Computed values

1. van der Waals stack of two oppositely oriented SnSe2 monolayers in the AbC AcB arrangement, at +4% biaxial strain, sites lettered from the bottom, anions in capitals: r2SCAN+rVV10 (remark: not checked against measurements) calculated energy gap 0.9 eV
2. rhodium aluminide (RhAl) (space group Pm-3m), brittle cleavage parallel to the (100) crystallographic plane, cut between atomic planes 1.49 Å apart, with Al outermost on one side and Rh on the other: r2SCAN (remark: r2SCAN probably overstates the clean faces' magnetism) energy per unit area to pull the two half-crystals rigidly apart by 1.05 Å 3.001 J/m², energy per unit area to pull the two half-crystals rigidly apart by 1.4 Å 3.957 J/m², energy per unit area to pull the two half-crystals rigidly apart by 1.9 Å 4.928 J/m², energy per unit area to pull the two half-crystals rigidly apart by 2.6 Å 5.729 J/m², energy per unit area to pull the two half-crystals rigidly apart by 3.6 Å 6.191 J/m², decohesion energy for complete rigid separation 6.343 J/m²
3. gas-phase reaction Bi(vinyl)Cl2 → BiCl2 + vinyl: PBE0-D3(BJ) (remark: not checked against measurements) ΔH_diss(298 K) of the bond 230.4 kJ/mol, reaction entropy change at 298 K, 1 bar 167 J/(mol K)
4. amorphous In-Ga-Zn-O (In:Ga:Zn = 2:1:1), 18 Ga atoms, defect-free, quenched sample 1: r2SCAN with semicore states (remark: such values missed their lab check; a learned potential made the glass) all-site mean magnitude of C_Q (eQV_zz/h) for ⁷¹Ga 17.9 MHz, mean absolute ⁷¹Ga quadrupolar coupling constant C_Q over the 11 sites coordinated by 4 O atoms 18.3 MHz, mean absolute ⁷¹Ga quadrupolar coupling constant C_Q over the 6 sites coordinated by 5 O atoms 18.7 MHz
5. CH3O* dissociation to HCHO* + H* over the hexagonal MoSi2(10-11) surface with Si termination: rev-vdW-DF2 (remark: not checked against measurements) Δ_rE for separately adsorbed species 0.17 eV
6. CdI2-type hafnium disulfide, F interstitial: r2SCAN+rVV10 with HSE06 band edges (remark: a lower state may be missing) ε(+/-) − E_v 0.59 eV, E_c − ε(+/-) 1.26 eV
7. an N dangling bond (backed by three Ga) near the interface of SiO2 on the polar faces of Al0.25Ga0.75N, 0.9 Å into the Al0.25Ga0.75N from interface 2, the N face, (000-1), of Al0.25Ga0.75N against SiO2, total charge 0, reaction: N• + H2 → N-H + H: r2SCAN+rVV10 (remark: one path at one site in one model; a route with other bond changes is lower; a higher saddle may be missing; not checked against measurements) apparent reaction barrier measured from the isolated neutral dangling bond and gaseous H2 0.99 eV
8. amorphous In-Ga oxide (In:Ga = 1:1), O atom (neighbours Ga at 1.88 Å (which has 4 O), Ga at 1.90 Å (4 O), In at 2.09 Å (5 O); 2.52 Å from the defect) at interstitial H (charge -1; as H on metal; nearest metals Ga at 1.6 Å, In at 1.9 Å, Ga at 2.7 Å, In at 2.9 Å and Ga at 3.0 Å): HSE06 on r2SCAN geometries (remark: such values missed their lab check; a learned potential made the glass; usually not the lowest form at this charge) oxygen-17 quadrupolar coupling C_Q 6.04 MHz, asymmetry parameter η of the electric field gradient tensor 0.22
9. cubic indium phosphide (space group F-43m), Au-for-In substitution, charge -2, no free-carrier scattering, 1e20 defects/cm³: PBEsol (partly with r2SCAN force constants) + T-matrix and Boltzmann transport (remark: the same calculation in r2SCAN missed its lab check on dopants that give free carriers; the defect's scattering is probably a little low) relative decrease in lattice thermal conductivity κ_L at room temperature 62 %, extra thermal resistivity at room temperature 32 m K/kW
10. bare Ru(0001) slab, reaction Hf(NEtMe)4 → C12H31HfN4* + H* (by C-H scission; Hf(NEtMe)4 = tetrakis(ethylmethylamido)hafnium) at a full inhibitor layer of 3-hexyne (bound by hexyne → C6H9* + ½ H2; 3.2 per nm²), less one molecule per cell,, 1.57 nm² cell: r2SCAN+rVV10 (remark: not checked against measurements; an unconfirmed saddle) transition-state energy referenced to the reactants at infinite separation 0.23 eV, E_a from the adsorbed state 0.99 eV, ΔE_TS = E_TS(with inhibitor) − E_TS(without inhibitor), best site on each surface 3.69 eV
11. coherently strained Pd on Al(111): RPBE (remark: the same calculation in r2SCAN+rVV10 missed its lab check on wetting) E_b per atom at 1 ML vs. free atoms (positive = bound) 3.95 eV, first-monolayer subsurface energy relative to the surface overlayer, per atom (negative if burial is favoured) -0.43 eV
12. breakdown of CH3C(N)NC(CH)O already adsorbed on copper (111) into CH3C(N)N* and CHCO*: harmonic transition-state theory on optB88-vdW//rev-vdW-DF2 (remark: the same calculation in rev-vdW-DF2 missed its lab check on barriers) base-10 logarithm of the forward reaction rate constant in s⁻¹ at 200 °C 3.8, base-10 logarithm of the forward reaction rate constant in s⁻¹ at 300 °C 5.5, base-10 logarithm of the forward reaction rate constant in s⁻¹ at 400 °C 6.8, log10 of the reverse rate constant in s⁻¹ at 300 °C, per site at unit coverages 9.7